RPBE ΔSCF on r2SCAN+rVV10 geometries predicts that an N atom (bonded to H, C and N) of gaseous 1,2,4-triazole (in the isolated-molecule limit) has a N 1s ionization potential (IP, relative to vacuum, aligned to one experimental line) of 407.52 eV and a N 1s chemical shift referenced to the nitrogen atom bonded to 3 H in the free NH3 molecule of 2.00 eV.
HSE06 on r2SCAN+rVV10 geometries gives polar orthorhombic Hf0.5Zr0.5O2 with C substituting for 3.12% of the cations (fully relaxed, single Zr16Hf15CO64 SQS) (remark: not checked against measurements) a calculated energy band gap (counting any defect levels) of 5.3 eV.
r2SCAN gives an O atom (bonded to 1 In, 1 Ga and 2 Zn; 2.77 Å from the defect) at an O vacancy holding one H (charge +1; as H on metal; the missing O was bonded to 1 In, 1 Ga and 2 Zn; nearest metals Ga at 1.9 Å, In at 2.3 Å, Zn at 2.6 Å, Zn at 3.1 Å and In at 3.6 Å) in am-InGaZnO4 (remark: not checked against measurements; a learned potential made the glass; includes a lasting rearrangement of the glass; without the cell's charged background, about 0.2 eV higher per unit of positive charge; with the core hole its sign may differ) an O 1s binding energy shift without final-state effects, relative to the O average in the defect-free film of 0.16 eV and an initial-state O 1s core-level shift (CLS) from the same atom's binding energy in the pristine structure of -0.18 eV.
optB86b-vdW predicts that a 4-layer WSe2 structure ordered AbA, BaB, AbA, BaB from bottom to top (site order: bottom to top, uppercase = anion) (remark: not checked against measurements) has a perpendicular separation of neighbouring atomic planes across the gap between layers 1 and 2 from the bottom of 3.189 Å, a perpendicular separation of neighbouring atomic planes across the gap between layers 2 and 3 from the bottom of 3.190 Å and a perpendicular separation of neighbouring atomic planes across the gap between layers 3 and 4 from the bottom of 3.189 Å.